| Crystal | Symmetry | System | Functional | Remark | Result |
|---|---|---|---|---|---|
| SiSbH | P3m1, trigonal | - | r2SCAN+D3(BJ) | - | ΔE_f 0.16 eV per atom |
| fluorine | C2/m, monoclinic | pressure: 3 GPa | DD-r2SCANH | - | calculated bandgap 10.52 eV |
| LaYRhCu | Amm2, orthorhombic | - | r²SCAN | - | electronic density of states near the Fermi level (within about 0.2 eV) 0.631 states/eV per atom; mean magnitude of the group velocity on the Fermi surface 4.150 10⁵ m/s; direction-averaged Drude plasma frequency 3.841 eV; orientationally averaged ρλ figure of merit 15.66 10⁻¹⁶ Ω m² |
| LaInSe3 | P2_1/m, monoclinic | in the YInSe3 lattice | r²SCAN | - | ⟨ε_∞⟩ 6.155; n_avg (long-wavelength limit, mean over directions) 2.481 |
| ZrMo3CN | Imm2, orthorhombic | - | r²SCAN | - | electronic density of states near the Fermi level (within about 0.2 eV) 0.474 states/eV per atom; direction-averaged Drude plasma frequency 4.001 eV; orientationally averaged ρλ figure of merit 12.58 10⁻¹⁶ Ω m² |
| Rb2V2Br5Cl | Amm2, orthorhombic | - | HSE03 | not the ground state | volume per atom 31.4 A^3/atom |
| YTiAu2Ge2 | P3m1, trigonal | - | MACE-MPA-0 (machine-learned potential) | - | bulk modulus K 92 GPa |
| AgNb3O8 | C2/c, monoclinic | - | DD-r2SCANH | - | calculated bandgap 3.30 eV |